| crystal | functional | remark | formation energy w.r.t. CH4(g) + H2(g) [eV] |
|---|---|---|---|
| adsorbed CCHCHC on Ru(10-15) | r²SCAN+rVV10//rev-vdW-DF2 | the same calculation in rev-vdW-DF2 missed its lab check | 3.52 |